DFT results

r²SCAN+rVV10 predicts that amorphous C83Si17 at 2.499 g/cm³ (remark: a learned potential made the glass; this method failed its lab check; its conductivities tend to be low) has a harmonic (Allen-Feldman) thermal conductivity at 600 K of 1.79 W/m·K.

r²SCAN+rVV10 predicts that a-(SiO2)0.684(Al2O3)0.316 (remark: a learned potential made the glass; this method failed its lab check; its conductivities tend to be low) has a harmonic (Allen-Feldman) thermal conductivity at 100 K of 0.447 W/m·K, a harmonic (Allen-Feldman) thermal conductivity at 150 K of 0.653 W/m·K, a harmonic (Allen-Feldman) thermal conductivity at 200 K of 0.803 W/m·K, a harmonic (Allen-Feldman) thermal conductivity at 250 K of 0.914 W/m·K, a harmonic (Allen-Feldman) thermal conductivity at 400 K of 1.11 W/m·K and a harmonic (Allen-Feldman) thermal conductivity at 500 K of 1.18 W/m·K.

r²SCAN+rVV10 predicts that a-Al0.6Y0.26Si0.14O0.92N0.433 (remark: a learned potential made the glass; this method failed its lab check; its conductivities tend to be low) has a harmonic (Allen-Feldman) thermal conductivity at 100 K of 0.441 W/m·K, a harmonic (Allen-Feldman) thermal conductivity at 150 K of 0.661 W/m·K, a harmonic (Allen-Feldman) thermal conductivity at 200 K of 0.825 W/m·K, a harmonic (Allen-Feldman) thermal conductivity at 250 K of 0.944 W/m·K, a harmonic (Allen-Feldman) thermal conductivity at 400 K of 1.14 W/m·K and a harmonic (Allen-Feldman) thermal conductivity at 500 K of 1.21 W/m·K.

r²SCAN+rVV10 gives a-Ag7Ge26Te22Se45 (at.%) (remark: a learned potential made the glass; this method failed its lab check; its conductivities tend to be low) a harmonic (Allen-Feldman) thermal conductivity at 600 K of 0.149 W/m·K.

r²SCAN+rVV10 predicts that a-Ge21Sb29S50 (at.%) (remark: a learned potential made the glass; this method failed its lab check; its conductivities tend to be low) has a harmonic (Allen-Feldman) thermal conductivity at 100 K of 0.144 W/m·K, a harmonic (Allen-Feldman) thermal conductivity at 150 K of 0.158 W/m·K, a harmonic (Allen-Feldman) thermal conductivity at 200 K of 0.164 W/m·K, a harmonic (Allen-Feldman) thermal conductivity at 250 K of 0.168 W/m·K, a harmonic (Allen-Feldman) thermal conductivity at 400 K of 0.172 W/m·K and a harmonic (Allen-Feldman) thermal conductivity at 500 K of 0.173 W/m·K.

r²SCAN+rVV10 gives amorphous Sn58Ga35In7 oxide (remark: a learned potential made the glass; this method failed its lab check; its conductivities tend to be low) a harmonic (Allen-Feldman) thermal conductivity at 100 K of 0.441 W/m·K, a harmonic (Allen-Feldman) thermal conductivity at 150 K of 0.596 W/m·K, a harmonic (Allen-Feldman) thermal conductivity at 200 K of 0.704 W/m·K, a harmonic (Allen-Feldman) thermal conductivity at 250 K of 0.779 W/m·K, a harmonic (Allen-Feldman) thermal conductivity at 400 K of 0.899 W/m·K and a harmonic (Allen-Feldman) thermal conductivity at 500 K of 0.936 W/m·K.

r²SCAN+rVV10 gives amorphous Pb48Te52 oxide (remark: a learned potential made the glass; this method failed its lab check; its conductivities tend to be low) a harmonic (Allen-Feldman) thermal conductivity at 100 K of 0.224 W/m·K, a harmonic (Allen-Feldman) thermal conductivity at 150 K of 0.274 W/m·K, a harmonic (Allen-Feldman) thermal conductivity at 200 K of 0.308 W/m·K, a harmonic (Allen-Feldman) thermal conductivity at 250 K of 0.332 W/m·K, a harmonic (Allen-Feldman) thermal conductivity at 400 K of 0.370 W/m·K and a harmonic (Allen-Feldman) thermal conductivity at 500 K of 0.382 W/m·K.

r²SCAN+rVV10 predicts that a-Si46C54 (at.%, ρ = 2.598 g/cm³) (remark: a learned potential made the glass; the glass is under strong stress; this method failed its lab check; its conductivities tend to be low) has a harmonic (Allen-Feldman) thermal conductivity at 100 K of 0.525 W/m·K, a harmonic (Allen-Feldman) thermal conductivity at 150 K of 0.833 W/m·K, a harmonic (Allen-Feldman) thermal conductivity at 200 K of 1.05 W/m·K, a harmonic (Allen-Feldman) thermal conductivity at 250 K of 1.20 W/m·K, a harmonic (Allen-Feldman) thermal conductivity at 400 K of 1.42 W/m·K and a harmonic (Allen-Feldman) thermal conductivity at 500 K of 1.49 W/m·K.